First-principles data

crystal, case, functional, remark, result
F at the Σ13 (510)[001] symmetric tilt grain boundary in bcc Mo, one impurity atom per 0.76 nm², RPBE, only its sign in r2SCAN was checked against measurements, "Rice-Wang change in work of separation per solute atom, solute at its most stable site on either fracture surface (negative if embrittling) -2.94 eV"
S substituting for Si at the coincidence interface of tetragonal MoSi2(110) with Ti(0001), "areal solute density 1/0.71 nm⁻², commensurate 4:9 surface cells, θ = 0.1°, ε(Ti) = 2.8%, 2.5%", RPBE, "the same calculation in r2SCAN missed its lab check; an idealized interface, with no sites tried inside the Ti; a lower structure may exist; a lower, rearranged form isn't counted; the conductor would break within itself first", "Rice-Wang change in work of separation per solute atom, solute on the Ti fracture surface (negative if embrittling) -2.48 eV"